Calculated properties

Cd$_{3}$S$_{2}$SeTe$_{3}$Zn$_{3}$ (space group Pm, no. 6) by r2SCAN -> average distance between Se and its 4 nearest neighbours 2.600 Å, average distance between Te and its 4 nearest neighbours 2.724 Å
Cu$_{2}$In$_{2}$S$_{3}$Se$_{2}$Zn (space group Cm, no. 8) by r2SCAN -> average distance between Se and its 4 nearest neighbours 2.486 Å, average distance between S and its 4 nearest neighbours 2.405 Å
Cu2Ga4P2SeS3 (space group C2) by HSE06 -> average distance between Se and its 4 nearest neighbours 2.436 Å, average distance between S and its 4 nearest neighbours 2.323 Å
GeS$_{3}$Sc$_{5}$Se$_{2}$ (space group C2/m, no. 12) by r2SCAN -> average distance between Se and its 4 nearest neighbours 2.699 Å, average distance between S and its 4 nearest neighbours 2.642 Å
Hg$_{2}$MgSe$_{3}$ (space group Cm, no. 8) by r2SCAN -> average distance between Se and its 4 nearest neighbours 2.644 Å
CdZn4SeS3Te (space group C2) by r2SCAN -> average distance between Se and its 4 nearest neighbours 2.458 Å, average distance between S and its 4 nearest neighbours 2.397 Å
AgGaO$_{8}$Se$_{2}$ (space group C2/m, no. 12) by r2SCAN -> average distance between Se and its 4 nearest neighbours 1.658 Å
ordered Ag$_{2}$CdGeSe$_{0.5}$S$_{0.5}$Te$_{3}$ (space group Pm, no. 6) by r2SCAN -> average distance between Se and its 4 nearest neighbours 2.632 Å, average distance between S and its 4 nearest neighbours 2.514 Å
Hg2Zn8S2Te5Se3 (space group C2) by r2SCAN -> average distance between Se and its 4 nearest neighbours 2.543 Å, average distance between Te and its 4 nearest neighbours 2.656 Å
ordered Hg$_{0.4}$Zn$_{0.6}$Se$_{0.4}$S$_{0.2}$Te$_{0.4}$ (space group Cm, no. 8) by HSE06 -> average distance between Se and its 4 nearest neighbours 2.581 Å, average distance between S and its 4 nearest neighbours 2.463 Å
Fe$_{2}$SSe$_{2}$ (space group C2, no. 5) by PBEsol -> average distance between Se and its 4 nearest neighbours 2.342 Å, average distance between S and its 4 nearest neighbours 2.249 Å
ordered AgGa$_{2}$AsSe$_{0.5}$S$_{1.5}$ (space group C2, no. 5) by PBEsol -> average distance between Se and its 4 nearest neighbours 2.542 Å, average distance between S and its 4 nearest neighbours 2.414 Å
Be3Se2S (space group C2/m) by HSE06+D3 -> average distance between Se and its 4 nearest neighbours 2.234 Å, average distance between S and its 4 nearest neighbours 2.101 Å
Cu4Zn2Si2Te7Se (space group P1) by HSE06 -> average distance between Se and its 4 nearest neighbours 2.500 Å
Hg$_{3}$Se$_{4}$Te$_{2}$Zn$_{3}$ (space group Cm, no. 8) by HSE06 -> average distance between Se and its 4 nearest neighbours 2.615 Å